DFT results

β-tungsten, Li_W center (12-fold site), substituted fraction x = 1/32 by MS2 (remark: doubtful: it includes the strain energy of another functional's geometry) -> ΔE_sub 2.14 eV
Sc₁₀Ge₃Te₃ (space group P31m), As_Ge center, substituted fraction x = 1/9 by r2SCAN+SOC (remark: doubtful: it includes the strain energy of another functional's geometry) -> ΔE_sub -0.72 eV